| Compound | Case | Functional | Remark | Log10 of the rate constant of crossing the barrier in s⁻¹ (from the adsorbed state, 25 °C) | Log10 of the rate constant of crossing the barrier in s⁻¹ (from the adsorbed state, 250 °C) | Log10 of the rate constant of crossing the barrier in s⁻¹ (from the adsorbed state, 600 °C) |
|---|---|---|---|---|---|---|
| amorphous SiO2 with 4.1 OH per nm² | etch step (*O)Si(OH)3 + H2O(g) → *OH + Si(OH)4(g) (H2O breaking the last Si-O back bond, with a neighbouring group of the surface as the proton's relay; once the site has reacted with 1 H2O), at a site where one Si atom starts bonded to O at 1.61, O at 1.62, O at 1.63, O at 1.64 Å, 1.45 nm² cell | transition-state theory on r2SCAN+rVV10 | this method missed its lab check on barriers; a higher saddle may lie on the way; one patch of a glass that a learned potential made; one site of one small amorphous model; the products lie above the transition state; the surface is metastable, as it has a lower form | -9.6 | -0.4 | 4.4 |